Simulation summary

* H-terminated Ge dangling bond (Ge2O≡Ge-H) near the Al2O3/Ge(001) interface, 0.2 Å into the Ge from interface 2, the lower (001) face of Ge against Al2O3: r²SCAN (remark: one site in one model; a lower structure may be missing; not checked against measurements) binding energy referenced to interstitial hydrogen 6.8 Å inside the germanium (positive when bound, Fermi level at the germanium valence band edge) 1.87 eV, binding energy with respect to the hydrogen interstitial 6.8 Å deep in the germanium (positive when bound) for a Fermi level in the middle of the germanium band gap 1.87 eV, E_bind w.r.t. interstitial H lying 6.8 Å into the Ge (ε_F = E_CBM of Ge, positive if exothermic) 1.69 eV
* gas-phase dissociative electron attachment e⁻ + GaH(NMe2) → GaH⁻ + NMe2: CCSD(T)//ωB97X-D3(BJ) (remark: not checked against measurements) thermochemical threshold E_th(0 K) 1.58 eV